Simulation summary

Ir4SbAs3Te4 [P1]; LAK (remark: doubtful: it includes the strain energy of another functional's geometry); energy of mixing from IrAsTe and IrSbTe in the Pca21 structure 19.70 meV/atom